Crystal	Symmetry	System	Theory	Remark	Result	experiment
layered hexagonal AlN co-doped with 8.33 cat% Ca and 8.33 cat% Hf, held flat	-	εxx = εyy = -2% referred to the wurtzite phase's (0001) plane, one SQS realization, Al40Ca4Hf4N48	DFT-LDA	not checked against measurements	lattice constant a 3.122 Å; lattice constant c 4.599 Å	-
rs-GaN with 8.33 cation% Mg and 4.17 cation% Ta	-	0 GPa, Ga42Mg4Ta2N48 quasirandom supercell, single configuration	DFT (r2SCAN)	not checked against measurements	lattice constant a 4.243 Å	-
zinc blende GaN with Be on 12.5% of the cation sites and Hf on 12.5% of the cation sites	-	stress-free, one quasi-random Ga36Be6Hf6N48 cell	DFT (PBEsol)	not checked against measurements	lattice constant a 4.491 Å	-
polar orthorhombic (Pca21) Hf0.5Zr0.5O2 with Sc on 9.38% of the cation sites and V on 9.38% of the cation sites	-	stress-free, one quasi-random Hf13Zr13Sc3V3O64 cell	hybrid DFT (HSE06)	not checked against measurements	lattice constant a 5.298 Å; lattice constant b 5.013 Å; lattice constant c 5.063 Å	-
rs-AlN with 12.5 cation% Mg and 4.17 cation% W	-	0 GPa, Al40Mg6W2N48 quasirandom supercell, single configuration	r2SCAN+rVV10	not checked against measurements	lattice constant a 4.088 Å	-
ZB GaN containing 4.17% lithium and 8.33% silicon (cation basis)	-	0 GPa, Ga42Si4Li2N48 quasirandom supercell, single configuration	DFT-LDA	not checked against measurements	lattice constant a 4.431 Å	-
layered hexagonal (held flat) AlN with Zn on 8.33% of the cation sites and Hf on 8.33% of the cation sites	-	clamped to the wurtzite phase's (0001) plane at -1% biaxial strain, one quasi-random Al40Zn4Hf4N48 cell	DFT-LDA	not checked against measurements	lattice constant a 3.112 Å; lattice constant c 4.529 Å	-
wurtzite ZnO with Co on 8.33% of the cation sites	-	stress-free, one quasi-random Zn44Co4O48 cell	DFT (PBEsol)	not checked against measurements	lattice constant a 3.227 Å; lattice constant c 5.213 Å	-
wurtzite GaN co-doped with Zn (37.5% of cation sites) and Mo (12.5% of cation sites)	-	0 GPa, Ga24Zn18Mo6N48 quasirandom supercell, single configuration	DFT (r2SCAN)	not checked against measurements	lattice constant a 3.243 Å; lattice constant c 5.247 Å	-
RP-phase Ca5Sn4O13	-	zero-stress Cmc2_1 structure, axes as in the ideal tetragonal RP cell, a ≤ b	DFT-LDA	this method missed its lab check	lattice constant a 3.932 Å; lattice constant b 3.932 Å; lattice constant c 34.997 Å; volume per formula unit 270.41 Å³	-
perovskite BaZrO3 with 1 Ba replaced by La and 1 O by N in a supercell of 8 formula units	-	lowest-energy configuration found, zero stress, space group P1, pseudocubic axes with a ≤ b ≤ c	DFT-LDA	not checked against measurements	lattice constant a 4.116 Å; lattice constant b 4.119 Å; lattice constant c 4.172 Å; volume per formula unit 70.74 Å³; mean bond angle at the anions that join octahedra 165.4 degrees; largest deviation of a cell angle from 90° 0.2 degrees	-
zinc blende ZnO with Si on 4.17% of the cation sites and compensating vacancies on 4.17% of the cation sites	-	stress-free, one quasi-random Zn44Si2O48 cell	DFT (PBEsol)	not checked against measurements	lattice constant a 4.534 Å	-
niobium nitride	Fm-3m, cubic	isobaric, 4 GPa hydrostatic pressure	RPBE	in r2SCAN the structure is unstable, or nearly so, even before it's strained	lattice constant a 4.422 Å	NbN (δ, NaCl type, Fm-3m) at ambient pressure: a = 4.388 Å (N-deficient, NbN0.88-NbN0.98)
zinc blende ZnO with Ga on 8.33% of the cation sites and compensating vacancies on 4.17% of the cation sites	-	stress-free, one quasi-random Zn42Ga4O48 cell	r2SCAN+rVV10	-	lattice constant a 4.534 Å	-
rock salt Zn0.67Mg0.33O with Y on 12.5% of the cation sites and compensating vacancies on 6.25% of the cation sites	-	stress-free, one quasi-random Zn23Mg16Y6O48 cell	DFT-LDA	not checked against measurements	lattice constant a 4.285 Å	-
zinc blende GaN with Sr on 12.5% of the cation sites and Zr on 12.5% of the cation sites	-	stress-free, one quasi-random Ga36Sr6Zr6N48 cell	DFT (PBEsol)	not checked against measurements	lattice constant a 4.678 Å	-
layered hexagonal (held flat) AlN with Ca on 25% of the cation sites and Sn on 25% of the cation sites	-	stress-free, one quasi-random Al24Ca12Sn12N48 cell	DFT-LDA	not checked against measurements	lattice constant a 3.545 Å; lattice constant c 4.470 Å	-
layered hexagonal AlN co-doped with 12.5 cat% Ga and 12.5 cat% La, held flat	-	0 GPa, Al36Ga6La6N48 quasirandom supercell, single configuration	DFT-LDA	not checked against measurements	lattice constant a 3.390 Å; lattice constant c 4.417 Å	-
perovskite SrTiO3 with 3 Sr replaced by Nd and 3 Ti by Al in a supercell of 8 formula units	-	SQS, no configurational averaging, zero stress, space group: P1, pseudocubic axes: a ≤ b ≤ c	DFT (PBEsol)	not checked against measurements	lattice constant a 3.819 Å; lattice constant b 3.827 Å; lattice constant c 3.857 Å; volume per formula unit 56.37 Å³; mean bond angle at the anions that join octahedra 166.3 degrees; largest deviation of a cell angle from 90° 0.2 degrees	-
a (111) superlattice of rock-salt MgO and ZnO	-	3 and 1 cation planes in turn, stress-free, space group R-3m, pseudocubic axes a ≤ b ≤ c	r2SCAN+rVV10	not checked against measurements	lattice constant a 4.206 Å; lattice constant b 4.206 Å; lattice constant c 4.206 Å; volume per formula unit 18.60 Å³; largest deviation of a cell angle from 90° 0.1 degrees	-
anatase TiO2 with 1 B for Ti and 1 F for O in 16 formula units	-	lowest arrangement found, stress-free, space group P1, the ideal anatase cell's axes a ≤ b	DFT-LDA	not checked against measurements	lattice constant a 3.747 Å; lattice constant b 3.754 Å; lattice constant c 9.383 Å; volume per formula unit 32.99 Å³; largest deviation of a cell angle from 90° 0.9 degrees	-
rock salt AlN with Ga on 4.17% of the cation sites and Lu on 4.17% of the cation sites	-	stress-free, one quasi-random Al44Ga2Lu2N48 cell	DFT-LDA	not checked against measurements	lattice constant a 4.058 Å	-
layered hexagonal GaN co-doped with 33.3 cat% Ca and 16.7 cat% Nb, held flat	-	0 GPa, Ga24Ca16Nb8N48 quasirandom supercell, single configuration	DFT (r2SCAN)	not checked against measurements	lattice constant a 3.707 Å; lattice constant c 4.510 Å	-
(111)-oriented SrZrO3/BaZrO3 perovskite superlattice	-	P21 phase, stress-free 3/1 cation-layer sequence, a ≤ b ≤ c along the pseudocubic axes	DFT (PBEsol)	not checked against measurements	lattice constant a 4.104 Å; lattice constant b 4.118 Å; lattice constant c 4.118 Å; volume per formula unit 69.57 Å³; mean bond angle at the anions that join octahedra 158.4 degrees; largest deviation of a cell angle from 90° 0.2 degrees	-